Hf₂ZrC₃ (space group #164), in the unit cell of Hf₂TiC₃ | PBEsol | ⟨dNN⟩: 2.251 Å | Zr-site bond length averaged over the 6 nearest neighbours: 2.269 Å
Li₃TaSe₂Te₂ (space group #216) | RPBE (remark: doubtful: it includes the strain energy of another functional's geometry) | relative energy E_rel (reference: Cmm2 ordering): 2.454 meV per atom
TiWGe₂Si₂ (space group #5) | PBE | V/N: 15.0 Å3/atom
MgZnO₂ (space group #156) | MACE-MPA-0 (machine-learned potential) (remark: without LO-TO splitting) | ω_max(Γ): 507 cm⁻¹